We ran r2SCAN and HSE06 on Li2CuO2 (Immm) and found that its electronic permittivity is 3.48, its ionic permittivity is 3.55, its refractive index is 1.87, its birefringence is 0.339, its reflectance below the gap is 0.091 and its electronic polarisability is 5.24 Å³ per formula unit.